Calculated properties

Task: estimate the HSE06 on r²SCAN geometries result for a Ga atom (bonded to 4 O; 2.23 Å from the defect) at interstitial H (charge -1; as H on metal; nearest metals Zn at 1.7 Å, Zn at 1.7 Å, Ga at 2.2 Å, In at 2.8 Å and In at 3.0 Å) in InGaZnO4 with an amorphous structure (remark: such values missed their lab check; a learned potential made the glass; usually not the lowest form at this charge).
Answer: ⁷¹Ga quadrupole coupling constant (C_Q) -13.6 MHz

Q: What does LAK on r²SCAN geometries give for a Ga atom (bonded to 4 O; 2.81 Å from the defect) at an O vacancy holding one H (charge +1; as H on metal; the missing O was bonded to 1 In and 2 Ga; nearest metals Ga at 1.8 Å, In at 2.1 Å, Ga at 2.8 Å, Ga at 3.2 Å and Ga at 3.2 Å) in amorphous In-Ga-Zn oxide (In:Ga:Zn = 1:3:2) (remark: such values missed their lab check; a learned potential made the glass)?
A: The ⁷¹Ga quadrupole coupling constant (C_Q) is -10.3 MHz.

Q: What does HSE06 on r²SCAN geometries give for a Ga atom (bonded to 4 O at 1.85 to 1.96 Å) in non-crystalline In-Ga oxide of metal composition In:Ga = 1:5 (no defects, quench #2) (remark: such values missed their lab check; a learned potential made the glass)?
A: The ⁷¹Ga quadrupole coupling constant (C_Q) is 28.6 MHz.

Q: What does r2SCAN meta-GGA give for a Ga atom (bonded to 4 O; 3.79 Å from the defect) at interstitial H (charge -1; as a hydroxyl; nearest metals Ga at 2.0 Å, Ga at 2.5 Å, Ga at 2.5 Å, Ga at 3.1 Å and Ga at 3.7 Å) in Ga2O3 with an amorphous structure (remark: such values missed their lab check; a learned potential made the glass; metals trap two of the electrons, and in HSE06 such forms are almost never as stable as charge +1)?
A: The ⁷¹Ga quadrupole coupling constant (C_Q) is -17.1 MHz and the η_Q is 0.34.